Simulation summary

Calculations on a single Ni adatom at an A step (with a square microfacet) of Hf(0001) with transition-state theory on PBEsol (remark: the same calculation in r2SCAN+rVV10 missed its lab check on barriers) yield a Γ_hop per path on the terrace at 25 °C of 1.9e+07 s⁻¹, a Γ_hop per path on the terrace at 100 °C of 2.1e+08 s⁻¹, a Γ_hop per path on the terrace at 250 °C of 3.3e+09 s⁻¹ and a Γ_hop per path on the terrace at 400 °C of 1.5e+10 s⁻¹.
With r2SCAN (VASP), we obtain for Zr_Au at the (111) CTB in gold (space group Fm-3m, cubic) (with respect to the same site in the bulk) (remark: not checked against measurements) a segregation energy in a hexagonally stacked layer 0.0 Å from the fault centre of 0.041 eV, an E_seg (cubic stacking, 2.4 Å from the fault midplane) of -0.007 eV and an E_seg (cubic stacking, 4.8 Å from the fault midplane) of -0.003 eV.
Calculations on N2O adsorbed on the (111) surface of Rh precovered with 2.5 Me-amd per nm² (1.57 nm² cell, Me-amd: N,N'-dimethylacetamidinate) with rev-vdW-DF2 yield a Bader charge on the adsorbate (net) of -0.81 e, a work-function difference between the surface with and without the adsorbate of 0.24 eV and a highest harmonic vibrational frequency of the adsorbate of 1501 1/cm.
Calculations on a Bi(Ge)-P(Ge) pair in germanium (at the measured lattice, charge +1, spin 1/2, about Cs symmetry, nucleus: P with 3 Ge at 2.37 to 2.38 Å and 1 Bi at 2.76 Å, part of the defect and with the most spin) with PBEsol on HSE06 geometries (remark: this charge is never the stable one) yield a spin density integrated over the atom's Voronoi cell of 0.147 electrons.
With PBE0-D3(BJ)/SMD//B3LYP-D4, we obtain for the aqueous cleavage of the Sn-O bond of Sn(OH)3-OSn(OH)2CH3 (a cluster model of a tin-oxo resist) by HF with H3O⁺ (microsolvated by 3 additional H2O, c(preassociated etchant) = 1 mol/L, entering ligand first adds to the metal center) (remark: this method missed its lab check; includes the metal's uptake of water; the metal may hold too few waters; forms with a further bridge, which can be much lower, were left out) a Gibbs free energy difference ΔG at 25 °C of transition state 1 (Sn-F formation accompanied by H transfer) with respect to the sum of the isolated reactants of -35.4 kJ mol⁻¹, a Gibbs free energy change from the separated reactants to the bond-intact intermediate bearing a new non-water ligand on the metal center at 25 °C of -100.7 kJ mol⁻¹, a ΔG‡(TS2) with respect to the separated reactants for Sn–O bond scission at 25 °C of -63.8 kJ mol⁻¹ and a G(product complex) − G(separated reactants) at 25 °C of -80.1 kJ mol⁻¹.
With ωB97M-V//ωB97X-D3(BJ), we obtain for the gas-phase reaction NbH2F3 + H2 → NbH3F2 + HF an Eckart tunnelling correction κ for the highest-energy TS at 100 °C of 1.5, an Eckart tunnelling correction κ for the highest-energy TS at 200 °C of 1.3, an Eckart tunnelling correction κ for the highest-energy TS at 300 °C of 1.2 and an Eckart tunnelling correction κ for the highest-energy TS at 400 °C of 1.1.
Calculations on the aqueous conversion of [VF2(OH)(H2O)3] (octahedral, triplet) to [VF2(OH)(H2O)2] (trigonal bipyramidal, triplet) (reaction balanced with liquid water) with ωB97M-V/SMD//B3LYP-D4 with no outer waters (remark: not checked against measurements) yield a standard Gibbs energy difference (products − reactants) at 25 °C of 6.1 kJ mol⁻¹.
Calculations on Li migration by the vacancy mechanism in MgO (space group Fm-3m) (path: the lowest for long-range travel, on Mg's site, paired with a vacancy of Mg, charge -3) with r2SCAN (remark: the pair may not be bound; a rival form or path lies close; not checked against measurements) yield a pressure derivative of the migration barrier, dE_m/dP of 5.7 Å^3, a lowest slope of migration energy vs. tensile biaxial strain in the (001) plane among hop orientations of -97 meV/%, a strain derivative of the migration barrier for biaxial strain in the (001) plane (tensile positive), maximum over orientations of -73 meV/%, a minimum strain derivative of the migration barrier over orientations, uniaxial stress along [110] (tensile strain positive) of -116 meV/% and a maximum strain derivative of the migration barrier over orientations, uniaxial stress along [110] (tensile strain positive) of 24 meV/%.
Calculations on zinc blende GaN with Li on 8.33% of the cation sites and Si on 16.7% of the cation sites (stress-free, one quasi-random Ga36Si8Li4N48 cell) with LDA (remark: not checked against measurements) yield an E − Ewz of 51.0 meV per formula unit.
With r2SCAN, we obtain for an O atom (bonded to 1 In and 2 Ga; 3.51 Å from the defect) at interstitial H (charge +1; as a hydroxyl; nearest metals Zn at 2.3 Å, In at 2.6 Å, Ga at 2.8 Å, Zn at 2.9 Å and Ga at 2.9 Å) in In-Ga-Zn oxide (amorphous, 1:3:2 metal atomic ratio) (remark: not checked against measurements; a learned potential made the glass; includes a lasting rearrangement of the glass; without the cell's charged background, about 0.2 eV higher per unit of positive charge; with the core hole its sign may differ) an initial-state O 1s binding energy relative to the average for oxygen in the defect-free film of 0.44 eV and an initial-state O 1s core-level binding energy shift relative to the same atom in the defect-free structure of -0.17 eV.
With DD-PBE0 on HSE06 geometries, we obtain for a Fe(Ga)-Mg(Ga) pair in β-gallium sesquioxide (q = +1, S = 3/2, 6-fold and 6-fold coordinated Ga sites with mean O–Ga distances of 2.00 and 2.00 Å, approximate C1 symmetry) (remark: the ground state is unsure) a total iron spin population of 2.89 electrons, a total gallium spin population of 0.03 electrons, a total magnesium spin population of 0.00 electrons and a total oxygen spin population of 0.08 electrons.
With rev-vdW-DF2, we obtain for CH2CHCHC adsorbate on Al/Cu-terminated η2-CuAl(001) slab (axes b < c < a) a smallest bond length between C of the adsorbate and Al of the surface of 1.93 Å, a smallest bond length between C of the adsorbate and Cu of the surface of 2.14 Å, a maximum C-C bond length within the adsorbate of 1.50 Å and a max. C-H bond length (adsorbate) of 1.11 Å.
Calculations on one impact of a neutral 50 eV Ar atom on α-quartz SiO2(0001) with 9.7 geminal silanols per nm² after substituting Cl for 6.3 OH per nm² (incident along the normal, aimed at a point 0.1 Å from the highest Si atom, on a line that passes 1.97 Å from Cl 2.7 Å above the top and 1.32 Å from H 1.7 Å above the top, slab at 0 K, at the moment of the greatest force on the projectile) with PBEsol on r2SCAN geometries (remark: not checked against measurements; one trajectory, not a mean) yield a potential energy referenced to the undisturbed surface and a distant projectile of 20.46 eV.
With HSE06, we obtain for an added N atom (bonded to 2 O at 1.22 to 1.27 Å with an angle of 112°; 4.8 Å into the amorphous In2O3 from the interface) at an O vacancy with 2 N in place of 2 O beside it (charge +6; 1.3 Å into the amorphous In2O3 from the interface) in a stack of a-HfO2-coated a-In2O3 (remark: one small model of the interface; includes a wider rearrangement of the stack; an unsure alignment; atoms move off their sites) a ground-state IAO charge of N of 0.37 e.
Calculations on the removal of one surface atom as H2O(g) on initially bare hexagonal La2O3(0001) after adsorption of 3.3 HF per nm² (1.20 nm^2 surface supercell) with HSE06//r2SCAN+rVV10 (remark: not checked against measurements; a rebuilt layer, which a real surface needn't reach; an upper bound) yield a ΔE_removal at the most favorable site found, with any ligands drawn from the surface of 2.24 eV.
Calculations on the gas-phase pre-insertion complex of MoOCl3 and SiF2 leading to MoO(SiClF2)Cl2 (spin multiplicity 2) with PW6B95-D3(BJ)//ωB97X-D3(BJ) (remark: not checked against measurements) yield a ΔH(298 K) relative to separated reactants of -48.7 kJ mol⁻¹.